DFT results

Q: What does r2SCAN meta-GGA give for orthorhombic PbSnHgSe3 (Imm2, no. 44)?
A: The volume is 27 Å^3/atom.

Task: estimate the PET-MAD-S 1.6+D3(BJ) (machine-learned potential) result for orthorhombic B2NP (Pmma, no. 51).
Answer: lowest zone-centre optic mode frequency (negative when imaginary) 53.44 cm^-1

Q: What does MEAM (force field) give for SiC (P3m1)?
A: The energy relative to the P63mc phase is 0.21 meV per atom.

Task: estimate the DFT (PBEsol) result for tetragonal Fr2CuBr5 (P4/mmm, no. 123).
Answer: volume 36 Å^3/atom

Q: What does HISS give for β-UCdO4 (uniaxial strain ∥ [001]: +2.4%, transverse dimensions constant)?
A: The computed band-gap energy is 4.7 eV.

Q: What does r2SCAN meta-GGA give for hexagonal Fe6BSi2 (P-62m, no. 189) (+3% biaxial strain in (0001), no Poisson relaxation)?
A: The average nearest-neighbour interatomic distance is 2.292 Å, the shortest Fe nearest-neighbour distance is 2.123 Å and the longest Fe–neighbour distance in the first coordination sphere is 2.937 Å.

Task: estimate the PET-OMat-S (machine-learned potential) result for Ca6Zn2N (Fm-3m).
Answer: polycrystalline P-wave velocity 4.269 km s⁻¹, transverse sound velocity vt of the polycrystalline aggregate 2.148 km s⁻¹ and Debye characteristic temperature from elastic data 236.7 K

Q: What does DFT (PBEsol) give for monoclinic ZnPbHg4S2Se4 (Cm, no. 8)?
A: The effective mass of electrons is 0.24 m_e.

Task: estimate the BEEF-vdW result for orthorhombic HfZr2Ni4Ge4 (Immm, no. 71).
Answer: density of states within about 0.4 eV of the Fermi energy 0.447 states/eV per atom

Q: What does rMS-RPBEl give for cubic Rb2ZnHgF6 (Fm-3m, no. 225)?
A: The computed band-gap energy is 1.8 eV.

Q: What does r2SCAN meta-GGA give for Na2YSbO4 (P2/m)?
A: The effective mass of electrons is 0.47 m_e.

Q: What does PET-OMAD-S (machine-learned potential) give for orthorhombic Ti6CrSb2 (Amm2, no. 38)?
A: The volume is 17 Å^3/atom.

Task: estimate the DFT (PBEsol) result for monoclinic Sc5In2N7 (C2/m, no. 12) (48% unlike-species pairs, C2/m ordering).
Answer: volume 12 Å^3/atom

Task: estimate the HSE06 hybrid DFT result for wolframite-type indium vanadate (P2/c, no. 13) (biaxially strained by +1% in the (100) plane).
Answer: computed band-gap energy 3.0 eV

Task: estimate the DFT (PBEsol) result for monoclinic ZnN6 (C2, no. 5) (biaxially strained by +2.4% in the (010) plane).
Answer: volume 14 Å^3/atom

Q: What does AM05 give for trigonal NaCuCdS2 (P3m1, no. 156) (at 6 gigapascals)?
A: The computed band-gap energy is 0.4 eV.

Q: What does HSE06 hybrid DFT give for tetragonal WAs (I41md, no. 109) (same cell size and shape as WP)?
A: The density of states within about 0.2 eV of the Fermi energy is 0.406 states/eV per atom and the average band velocity magnitude at EF is 5.712 10⁵ m/s.

Task: estimate the r2SCAN meta-GGA result for tetragonal Ni4Rh5Zn (P4/mmm, no. 123).
Answer: ρ 10.84 g/cm³, average nearest-neighbour interatomic distance 2.524 Å, unit-cell parameter a 3.011 Å, unit-cell edge length c 13.77 Å and average of the 8 shortest interatomic distances from the Ni site 2.521 Å

Task: estimate the HSE06 hybrid DFT result for rhombohedral Gd2Rh3Al (R-3m, no. 166).
Answer: formation energy -1.0 eV/atom

Task: estimate the PET-OMat-S (machine-learned potential) result for orthorhombic Yb4SiSe3 (Pmmm, no. 47).
Answer: volume 23 Å^3/atom

Q: What does DFT-LDA give for tetragonal NbAu2Co (P4/mmm, no. 123)?
A: The density of states within about 0.2 eV of the Fermi energy is 1.543 states/eV per atom, the average band velocity magnitude at EF is 1.893 10⁵ m/s, the spin polarization near the Fermi level is 24.64 % and the highest spin moment of any atom is 0.863 Bohr magnetons.

Task: estimate the PBE+U result for rhombohedral RbCo2O3 (R-3m, no. 166).
Answer: highest spin moment of any atom 1.340 Bohr magnetons

Q: What does DFT (PBEsol) give for monoclinic Zr4Ta4SiGe3 (Pm, no. 6)?
A: The K0 is 168 GPa.

Q: What does vdW-DF give for cubic W4NiGaS8 (F-43m, no. 216) (remark: doubtful: it includes the strain energy of another functional's geometry)?
A: The formation energy is -0.6 eV/atom.